RbAmO2(CO3) [No. 194] by DFT-HSE06 → calculated smallest direct band-gap energy Eg,dir 2.53 eV
In2AsP [I-42d] by DFT-HSE06 → calculated smallest direct band-gap energy Eg,dir 0.91 eV, calculated electronic band gap Eg with SOC included 0.85 eV
Ba2Se3 [No. 12] by r2SCAN+rVV10 → calculated smallest direct band-gap energy Eg,dir 1.64 eV
Na5AuSb2 [No. 166] by DFT-HSE06 → calculated smallest direct band-gap energy Eg,dir 1.31 eV, calculated electronic band gap Eg with SOC included 0.45 eV, calculated Eg^dir (with SOC) 1.30 eV
CuMgP4O12 [No. 15] by DFT-HSE06 → calculated smallest direct band-gap energy Eg,dir 4.22 eV
Rb2NiVS4 [No. 70] by DFT-HSE06 → calculated smallest direct band-gap energy Eg,dir 2.05 eV
ordered LiGe0.5Si0.5VO5 [No. 6] by DFT-HSE06 → calculated smallest direct band-gap energy Eg,dir 3.98 eV, calculated electronic band gap Eg with SOC included 3.68 eV
CsMoO2Cl3 [Imma] by DFT-HSE06 → calculated smallest direct band-gap energy Eg,dir 2.88 eV, calculated electronic band gap Eg with SOC included 2.88 eV